Calculated properties

TASK predicts that an O vacancy near the interface of Al2O3 on As-terminated GaAs(001) (2.2 Å into the amorphous Al2O3 from interface 1, the upper As-terminated (001) face of GaAs against Al2O3, at a site bonded to 4 Al) (remark: one site in one model; a metastable level in HSE06; includes a wider rearrangement of the stack; not converged with the cell's size; the same calculation in HSE06 missed its lab check) has a +1/0 CTL relative to the GaAs VBM of 0.20 eV.